Simulation summary

Crystal	Symmetry	Functional	Mean distance from the Cu site to its first shell of neighbours [Å]
SnCu2SbBi2	Cm	PBEsol	2.831